Computed values

When a Ga vacancy with added 3 H near the interface of amorphous SiO2 on amorphous InGaZnO4 (model 2) (a-InGaZnO4 side of interface 1, d = 2.4 Å) is calculated with HSE06 (remark: one site in one model; includes a wider rearrangement of the stack; not checked against measurements), the Eb relative to 3 free H atoms (positive if bound), at fixed charge q = +1 is 11.12 eV and the total energy gain from adding 3 free H atoms, with the Fermi level in the middle of the gap of amorphous InGaZnO4 is 12.44 eV. When the first intermediate in the aqueous cleavage of the Si-Si bond of SiH2(OH)-SiF3 (a cluster model of silicon) by water (3 further explicit waters, in pure water, associative path; at this point: adduct) is calculated with B3LYP-D4/C-PCM, the Si(central)–Si(leaving) bond length is 2.413 Å. When an In atom (bonded to 5 O; to 6 O without the defect; 2.62 Å from the defect) at an O vacancy holding one H (charge +1; as H on metal; the missing O was bonded to 4 In and 1 Zn; nearest metals Zn at 1.9 Å, In at 2.4 Å, In at 2.6 Å, In at 2.8 Å and In at 2.8 Å) in indium zinc oxide (amorphous, 5 In per 1 Zn) is calculated with LAK on r2SCAN geometries (remark: such values missed their lab check, which had only other elements; a learned potential made the glass), the quadrupole coupling constant C_Q of ¹¹⁵In is -186 MHz. When a Ga atom (bonded to 4 O; 3.95 Å from the defect) at an O vacancy (charge 0; the missing O was bonded to 3 In and 1 Zn; nearest metals Zn at 1.6 Å, In at 2.0 Å, In at 2.3 Å, In at 2.5 Å and Zn at 3.0 Å) in InGaZnO4 with an amorphous structure is calculated with LAK on r2SCAN geometries (remark: such values missed their lab check; a learned potential made the glass), the C_Q (e²qQ/h) of ⁷¹Ga is 11.9 MHz. When tetragonal (P42/nmc) HfO2 co-doped with Al on 6.25% and Ti on 3.12% of the cation sites, with compensating vacancies on 1.56% of the O sites (zero external stress, random alloy modelled by one Hf29Al2TiO63 SQS) is calculated with r2SCAN+rVV10 (remark: the tetragonal cell is distorted, and is tetragonal only on average), the ECN of Al is 4.1, the mean interatomic distance from Al to its bonded neighbors is 1.794 Å, the ECN of Hf is 6.6, the mean interatomic distance from Hf to its bonded neighbors is 2.129 Å, the ECN of Ti is 5.1 and the mean interatomic distance from Ti to its bonded neighbors is 1.922 Å. When Ni(CH2CHCH)(ads) → Ni(ads) + CH2CHCH(ads) on NiSi(111) with mixed Ni/Si termination is calculated with r2SCAN+rVV10//rev-vdW-DF2 (remark: this method puts whole depositions too far uphill), the reaction energy with each species adsorbed separately is -0.13 eV. When Mo(CO)3* on tetragonal MoSi2(110) (Mo/Si termination) is calculated with rev-vdW-DF2, the molybdenum–oxygen bond length in the adsorbate is 2.38 Å and the longest C-O bond length in the adsorbate is 1.22 Å. We ran DD-RSH-CAM on As on B's site in BN [F-43m] and found that its emission bandwidth at room temperature for hole capture by a center of charge +1 is 0.91 eV.